At the r²SCAN level, Al2LaInSi (space group I4mm) shows a product of resistivity and electron mean free path along the c direction of 15.59 10⁻¹⁶ Ω m².